Calculated properties

At the r2SCAN+rVV10 level, hexagonal sodium tantalum oxide NaTaO₂ [P6₃/mmc] shows a volume of 11 Å³/atom.